Simulation summary

crystal & system & functional & remark & ΔE$_B$(Ga 1s, initial state) with respect to the pristine-film Ga average [eV] & initial-state Ga 1s core-level binding energy shift relative to the same atom in the defect-free structure [eV] \\
\hline
amorphous oxide with a metal composition of In:Ga:Zn = 1:4:1 & Ga atom (bonded to 4 O; 3.77 Å from the defect) at an O vacancy holding one H (charge -1; as H on metal; the missing O was bonded to 2 Ga and 1 Zn; nearest metals Zn at 1.6 Å, Ga at 1.7 Å, Ga at 1.9 Å, Ga at 3.2 Å and Ga at 3.2 Å) & r2SCAN meta-GGA & not checked against measurements; a learned potential made the glass; metals trap two of the electrons, and in HSE06 such forms are almost never as stable as charge +1; without the cell's charged background, about 0.2 eV higher per unit of positive charge; with the core hole its sign may differ & 0.48 & 0.01 \\
amorphous In-Ga oxide (In:Ga = 1:1) & Ga atom (bonded to 5 O; 2.45 Å from the defect) at interstitial H (charge +1; as a hydroxyl; nearest metals Ga at 2.3 Å, Ga at 2.5 Å, In at 2.7 Å, In at 2.8 Å and Ga at 3.3 Å) & r2SCAN meta-GGA & not checked against measurements; a learned potential made the glass; includes a lasting rearrangement of the glass; without the cell's charged background, about 0.2 eV higher per unit of positive charge; with the core hole its sign may differ & 0.18 & 0.13 \\